| formula | symmetry | system | theory | remark | result |
|---|---|---|---|---|---|
| Ta4SnC2Se | P-6m2 | +3% uniaxial strain along [1-100], other dimensions held | DFT-PBEsol | doubtful | E_strained − E_unstrained 11.79 meV/atom |
| V3Mo2Cr4 | P-3m1 | +1.5% shear strain between [1-100] and [11-20] | PET-OMat-S (machine-learned potential) | - | E_strained − E_unstrained 0.689 meV/atom; shear stress 1.136 GPa |
| alpha-PbO2 | Pbcn | +0.8% uniaxial strain along [001] | DFT-PBEsol | - | E_strained − E_unstrained 0.252 meV/atom; applied uniaxial stress (σ > 0 for tension) 0.940 GPa |
| ordered Cd0.6Hg0.4S | Imm2, #44 | under biaxial strain of -0.75% in the (001) plane | Stillinger-Weber (force field) | - | E_strained − E_unstrained 0.896 meV/atom; average in-plane stress (tensile positive) -0.776 GPa |
| Pt2NiAgCo8 | P2/m, #10 | -2% strain applied along the [010] axis | PET-OMat-S (machine-learned potential) | - | E_strained − E_unstrained 1.527 meV/atom; applied uniaxial stress (σ > 0 for tension) -1.955 GPa |
| ordered Hg0.8Zn0.2Se0.2Te0.8 | R3m, #160 | +0.5% strain applied along the [0001] axis | DFT-PBEsol | - | E_strained − E_unstrained 0.147 meV/atom; applied uniaxial stress (σ > 0 for tension) 0.299 GPa |
| Pb7S3Se3Te | R3m | -1% biaxial strain in the (0001) plane | SevenNet-0 (machine-learned potential) | - | E_strained − E_unstrained 0.975 meV/atom; average in-plane stress (tensile positive) -0.533 GPa |
| Mn3Pt | P-4m2, #115 | ε = +1.6% along [100], all other strain components zero | SevenNet-0 (machine-learned potential) | doubtful | E_strained − E_unstrained 2.745 meV/atom; applied uniaxial stress (σ > 0 for tension) 4.069 GPa |
| C10H8N2 | P21/c | +3% uniaxial strain along [001] | rVV10 | - | E_strained − E_unstrained 0.199 meV/atom; applied uniaxial stress (σ > 0 for tension) 0.247 GPa |
| GeH3Cl | Cmc21, #36 | under biaxial strain of -2% in the (001) plane | r2SCAN+D3(BJ) | - | E_strained − E_unstrained 0.557 meV/atom; average in-plane stress (tensile positive) -0.287 GPa |
| Ba2WO5 | Pnma, #62 | +1.5% shear, axes [001] and [100] | DFT (r2SCAN) | - | E_strained − E_unstrained 0.549 meV/atom; shear stress 0.751 GPa |
| Rb2Pt3S4 | Fmmm, #69 | -3% biaxial strain parallel to (001), zero out-of-plane strain | DFT (LDA) | - | E_strained − E_unstrained 16.61 meV/atom; average in-plane stress (tensile positive) -4.014 GPa |
| rock-salt AlN | - | -0.75% strain applied along the [001] axis | CHGNet 0.3.0+D3(BJ) (machine-learned potential) | - | E_strained − E_unstrained 0.510 meV/atom; applied uniaxial stress (σ > 0 for tension) -2.788 GPa |
| ordered Ga0.25Al0.75P0.5As0.5 | Amm2, #38 | under biaxial strain of -1.6% in the (010) plane | DFT (r2SCAN) | - | E_strained − E_unstrained 6.151 meV/atom; average in-plane stress (tensile positive) -2.882 GPa |
| Gd2S3-type Y2O3 | - | under biaxial strain of -0.8% in the (001) plane | DFT-PBEsol | - | E_strained − E_unstrained 1.667 meV/atom; average in-plane stress (tensile positive) -2.526 GPa |
| H4Hg2N2BrCl | Pmm2, #25 | under biaxial strain of -1.2% in the (001) plane | PET-OMAD-S (machine-learned potential) | - | E_strained − E_unstrained 0.663 meV/atom; average in-plane stress (tensile positive) -0.564 GPa |